formula & symmetry & case & method & remark & result \\
\hline
transition state of the gas-phase reaction Si(CH3)2(N(CH3)2)2 + Si(O)(OSiH3)3 → Si(CH2)(CH3)(N(CH3)2)2 + Si(OH)(OSiH3)3 & - & doublet path; second reactant: a molecular model of a non-bridging oxygen, which is an Si-O radical; surface modeled: silica & ωB97X-D3(BJ) & - & magnitude of the imaginary vibrational frequency 264 1/cm; Hirshfeld charge of the first reactant fragment 0.14 e; spin density summed over the first reactant's atoms 0.27 \\
α-cristobalite SiO$_{2}$ cut along the (101) plane and hydroxylated to 4.9 Q³ Si–OH groups per nm² & - & etch step (*O)3SiF + HCl(g) + NH3(g) → (*O)2SiClF + *OH + NH3(g) (HCl breaking the Si-O back bond, with NH3 as the proton's relay), computational cell spanning 1.63 nm² in the surface plane & r2SCAN+rVV10 & - & slab HOMO energy vs. vacuum before the reaction step -8.21 eV; energy of the lowest unoccupied state of the initial slab, referenced to vacuum -1.53 eV; slab HOMO energy vs. vacuum after reaction, with any gas-phase product removed -8.15 eV; lowest unoccupied energy level of the slab relative to vacuum after the reaction step and removal of any gaseous product -1.58 eV \\
reaction Pt(CH3)2(cod)* → Pt(CH3)2* + cod* on Si-terminated PtSi(011) (axes b < a < c) & - & cod: 1,5-cyclooctadiene & harmonic transition-state theory on r2SCAN+rVV10//rev-vdW-DF2 & the same calculation in rev-vdW-DF2 missed its lab check on barriers; it probably has a faster way to split; DFT didn't follow the whole path; the saddle is mainly another motion than the bond's breaking & log10 of the forward rate constant in s⁻¹ at 200 °C 2.4; log10 of the forward rate constant in s⁻¹ at 300 °C 4.5; log10 of the forward rate constant in s⁻¹ at 400 °C 6.0; log10 of the reaction probability per gas-surface collision at 300 °C 0.0 \\
hydrogenated amorphous silicon, with 10% H (modelled as H12Si108) & - & one HF molecule, at one cell's lowest site, centred 2.31 Å from the nearest atom of the undisturbed glass, closest contact H to H 1.51 Å & r2SCAN+rVV10 & not checked against measurements; a learned potential made the glass; for the intact gas, which may also react with the glass & insertion energy (from the gas phase, negative when bound) -0.37 eV; solution-energy zero-point correction ΔE$_{ZPE}$ 0.04 eV \\
gaseous MoCp2(OMe)2⁻ & - & quartet, rearranged, anion of: bis(cyclopentadienyl)dimethoxomolybdenum & ωB97M-V//ωB97X-D3(BJ) & a ground state's spin is unsure & ΔE$_{elec}$ (doublet − quartet) 0.11 eV \\
dissociative electron capture by NiI yielding Ni⁻ + I in the gas phase & - & - & r2SCAN-D4//ωB97X-D3(BJ) & not checked against measurements; includes a large, rough spin-orbit shift & 0 K thermochemical limit for the reaction 1.83 eV \\
SiCO glass without hydrogen (carbon content 9 at.%, represented by Si$_{42}$C$_{10}$O$_{64}$) & - & reaction Si-O + NH3 → Si-NH2 + H-O of one molecule with one Si-O bond, lowest value found among bonds of this type & r2SCAN on r2SCAN+rVV10 geometries & the same calculation in r2SCAN+rVV10 missed its lab check on reaction energies; the glass is a bond-switching model & reaction energy ΔE referenced to the isolated molecule and the bare glass, negative if favorable -0.90 eV \\
beta-Si$_{3}$N$_{4}$ & P6$_{3}$/m & rhodium interstitial defect, net spin moment: 0 μB for charge -1, 1 μB for charge -2 & HISS & one charge is never the lowest (negative U); this method missed its lab check & double acceptor level (-2/-1) above E$_{v}$ 6.39 eV; double acceptor level (-2/-1) below E$_{c}$ 0.23 eV \\
free-standing ($\bar{1}$01) slab of monoclinic (P21/c) ZrO$_{2}$ with 8 cation layers & - & 3 HF adsorbed on each surface per 35 Å² cell & r2SCAN+rVV10 & not checked against measurements & surface excess stress parallel to the cell edge of length 5.23 Å (positive values indicate tension) 1.69 N/m; τ$_{⊥}$ (surface stress normal to the 5.23 Å cell edge, tension positive) -0.96 N/m; surface shear stress magnitude along the 5.23 Å cell vector 0.00 N/m \\
L12 NbRu$_{3}$ & - & - & r2SCAN + SOC & not checked against measurements & squared free-carrier (Drude) plasma energy 63.4 eV² \\
hydroxyl-covered monoclinic HfO$_{2}$($\bar{1}$11) with OH densities of 2.3 nm⁻² (terminal) and 2.3 nm⁻² (bridging) & - & C atom (in C8H20HfN2; bonded to 2 H, N and C; one of 4 alike) of the adsorbed product of the step O-H* + O-Hf(NEt2)3* → (O)2Hf(NEt2)2* + HNEt2 (earlier: Hf(NEt2)4 binds at O-H and loses NEt2 as HNEt2), θ = 0.76 nm⁻² & HSE06 ΔSCF on r2SCAN+rVV10 geometries & its lab check passed, but had no case like this; the product may have lower forms & C 1s BE (vs. E$_{vac}$ of the adsorbate-free surface, one-point calibration to experiment) 290.15 eV \\
gaseous Al(allyl)Me2 & - & name: (allyl)dimethylaluminium & binary-encounter-Bethe (BEB) theory on Hartree-Fock orbitals with an ωB97M-V threshold & not checked against measurements & total EI cross section (10 eV) 0.295 Å²; total EI cross section (12 eV) 0.961 Å²; total EI cross section (15 eV) 2.48 Å²; total EI cross section (20 eV) 6.29 Å²; total EI cross section (30 eV) 11.6 Å²; total EI cross section (50 eV) 15.7 Å² \\
reaction Al(CH3)3* → Al(CH3)2* + CH3* on Al/Ni-terminated NiAl(110) precovered with 7.5 CH3 per nm² & - & 0.94 nm² of surface per periodic cell & optB88-vdW//rev-vdW-DF2 & the same calculation in rev-vdW-DF2 missed its lab check on clean surfaces' barriers; the barrier may be too high, as the path starts above the reactants' lowest state; the saddle has no imaginary mode on a rigid slab; it binds differently on the clean surface & change in transition-state energy from the clean surface, with both energies relative to the gas 1.25 eV \\
gas-phase dissociative electron attachment e⁻ + SeH(NMe2) → Se(NMe2)⁻ + H & - & - & r2SCAN-D4//ωB97X-D3(BJ) & not checked against measurements & 0 K thermochemical limit for the reaction 1.29 eV \\
transition state for the gas-phase silylation reaction TaF$_{5}$ + Si$_{2}$Cl$_{6}$ → Ta(SiCl$_{3}$)F$_{4}$ + SiCl$_{3}$F & - & via the spin-singlet route & ωB97X-D3(BJ) & - & length of the forming Si–F bond 1.71 Å; Mayer bond index for the forming Si-F bond 0.77 \\
clean Si(001)-(2×1) with a top layer of Ge & - & reaction SiH4(g) → SiH3* + H* (dissociative adsorption) at the two atoms of one dimer (bare Ge and bare Ge), cell cross-section 2.36 nm² parallel to the surface & HSE06-D3(BJ)//r2SCAN+rVV10 & r2SCAN+rVV10 missed its lab check on barriers & activation barrier relative to the adsorbed state 0.62 eV; E$_{TS}$ relative to separated reactants 0.19 eV; backward reaction barrier 1.86 eV; overall activation energy, largest rise from any state to a later one 0.62 eV \\
transition state of the gas-phase oxidative addition Mo(CH2CHCH2)Cp(CO) + Si2H6 → Mo(CH2CHCH2)(SiH3)2Cp(CO) & - & singlet pathway, elementary step 1 of 2 & ωB97X-D3(BJ) & - & internuclear distance R(Si-Si) of the bond that undergoes scission 2.35 Å; breaking Si–Si bond order from Mayer analysis 0.88; r(Mo–Si) for the shorter of the bonds formed in the reaction 3.08 Å; bond order from Mayer analysis of the shorter Mo–Si bond formed on going from reactants to products 0.19; internuclear distance R(Mo–Si) for the longer bond formed on going from reactants to products 3.25 Å; Mayer BO of the longer Mo-Si bond created by the reaction 0.14 \\
tetragonal TaAs (tantalum arsenide) & I4$_{1}$md & isolated 0.45 nm thick (112) slab, asymmetric slab of 4 atomic layers, Ta-terminated top surface, T = 300 K, transport along [11$\bar{1}$] & PBEsol on rescaled r2SCAN geometries & not checked against measurements; gapped, so only thermal carriers conduct and the value is very unsure & G$_{ball}$/W 0.199 G₀/nm; conductance per unit cross-section in the ballistic limit 0.0345 ×10¹⁵ S/m²; (G$_{bal}$/A)/(G$_{bal}$/A)_bulk 1.38; conductivity relative to bulk at the same constant relaxation time 0.877 \\
an isolated pair of neutral K and Rh atoms & - & lowest electronic state found, the interaction energy over the bare nuclei's repulsion & scalar-relativistic r2SCAN & not checked against measurements & screening function of the repulsive pair potential at 0.6 Å 0.0426; screening function of the repulsive pair potential at 0.7 Å 0.0296; screening function of the repulsive pair potential at 0.8 Å 0.0198; screening function of the repulsive pair potential at 0.9 Å 0.0132; screening function of the repulsive pair potential at 1 Å 0.00900; screening function of the repulsive pair potential at 1.1 Å 0.00619 \\
Ta adatom on a free-standing 1T-HfSe$_{2}$ monolayer containing a single top-layer Se vacancy & - & - & RPBE on r2SCAN+rVV10 geometries & the same calculation in r2SCAN+rVV10 missed its lab check & binding energy at the most stable site, relative to the free atom (positive = bound) 4.80 eV; ΔE$_{min}$ (ref. adatom on pristine sheet) -0.41 eV \\
beta-Ga$_{2}$O$_{3}$ & - & iron interstitial defect, Δμ$_{i}$ = 0 for all elements, relative to the elemental phases & r2SCAN with HSE06 band edges & a lower state may be missing; an unsure finite-size correction; not checked against measurements & defect formation energy at mid-gap 1.11 eV; energetically most favorable charge state, Fermi level halfway between VBM and CBM 3 e \\
gaseous PtBr2 & - & - & PBE0-D3(BJ) & spin-orbit coupling is treated only roughly & interatomic distance between the central platinum atom and the bromine atom of the ligand 2.276 Å; IAO net atomic charge on the central platinum atom 0.45 e; net atomic charge of the central platinum atom by Bader partitioning 0.41 e \\
dissociation of SnF$_{2}$I⁻ into SnFI⁻ and F in the gas phase & - & - & ωB97M-V//ωB97X-D3(BJ) & not checked against measurements & E$_{diss}$ at 0 K 5.43 eV \\
cubic BN & F$\bar{4}$3m & substitutional sulfur impurity at the nitrogen site, net charge +1 e & DFT (r2SCAN) & such values missed their lab check, which had only other elements & initial-state B 1s BE shift vs. the perfect crystal (avg. of 4 atoms, 1.8 Å from defect center) 0.74 eV \\
w-Al$_{0.75}$Sc$_{0.25}$N with Zn at 18.8% of the metal sites and charge-balancing vacancies at 6.25% of the N sites & - & fully relaxed, single Al$_{27}$Sc$_{12}$Zn$_{9}$N$_{45}$ SQS, single domain & r2SCAN+rVV10 & not checked against measurements & e$_{33}$ 2.19 C/m²; e$_{31}$ -0.53 C/m²; e$_{15}$ -0.21 C/m²; effective e$_{31}$ of a clamped film -1.84 C/m² \\
gas-phase reaction [Nb(NH2)5]2 → 2 Nb(NH2)5 & - & - & a collision-limit estimate on ωB97M(2)//PBE0-D3(BJ) & not checked against measurements & upper limit of log10 k∞ (k∞ in s⁻¹) at 200 °C 7.1; upper limit of log10 k∞ (k∞ in s⁻¹) at 300 °C 9.6; upper limit of log10 k∞ (k∞ in s⁻¹) at 400 °C 11.4 \\
amorphous indium gallium zinc oxide with an atomic ratio of In:Ga:Zn = 1:3:2 & - & Zn atom (bonded to 4 O at 1.85 to 2.20 Å), defect-free quenched configuration #7 & LAK on r2SCAN geometries & such values missed their lab check; a learned potential made the glass & ⁶⁷Zn quadrupole coupling constant (C_Q) 30.4 MHz \\
aqueous cleavage of the Si-O bond of Si(CH2SiH3)(OH)2-OSiH3 (a cluster model of a low-k film or a silane's monolayer) by H3PO4 & - & extra explicit waters: 3, etchant: 1 M, mechanism: associative & ωB97M-V/C-PCM//B3LYP-D4 & this method missed its lab check & ΔG$_{RC}$ relative to isolated reactants (T = 25 °C) 13.1 kJ mol⁻¹; ΔG$_{TS1}$ relative to the sum of the isolated reactants (Si–O bond making, T = 25 °C) 55.5 kJ mol⁻¹; relative free energy ΔG of the adduct IM1 at 25 °C (separated reactants taken as zero) 53.0 kJ mol⁻¹; G$_{rel}$ of the 2nd TS (H transfer, 25 °C, reference: reactants at infinite separation) 67.4 kJ mol⁻¹; Gibbs free energy of the second intermediate (adduct) relative to the separated reactants at 25 °C 57.1 kJ mol⁻¹; free energy of TS3 with respect to the isolated reactants at 25 °C for Si–O bond cleavage with 2 hydrogen transfers 88.9 kJ mol⁻¹ \\
a single Mo adatom at a close-packed step of Rh(100) & - & - & RPBE & - & ΔE(terrace → step foot) -0.286 eV \\
perovskite SrHfO3 with 1 Sc for Hf and 1 interstitial H in 8 formula units & - & lowest arrangement found, stress-free, space group P1, pseudocubic axes a ≤ b ≤ c & DFT (LDA) & not checked against measurements & length of lattice vector a 4.027 Å; b lattice parameter 4.045 Å; unit-cell dimension c 4.045 Å; volume per f.u. 65.88 Å³; average bond angle at anions shared by neighboring octahedra 155.1 °; max. cell-angle deviation from 90° 0.7 ° \\
β-ZrF$_{4}$(100) with one ZrF$_{4}$ adunit & - & ligand transfer F* + SiCl2(CH3)2 → Cl* + SiFCl(CH3)2, which hands Cl to the added Zr atom (originally bonded to 6 F), simulation cell with a 1.54 nm² cross-section parallel to the surface & rev-vdW-DF2//r2SCAN+rVV10 & r2SCAN+rVV10 missed its lab check on barriers & activation barrier relative to the adsorbed state 0.64 eV; transition state energy with respect to the separated reactants 0.10 eV; reverse activation energy from the adsorbed products 0.79 eV; maximum energy climb along the path through desorption, from any state to a later one 0.73 eV \\
a single Cu adatom at a B step (with a triangular microfacet) of Ru(0001) & - & - & RPBE & - & ΔE(terrace → step foot) -0.408 eV \\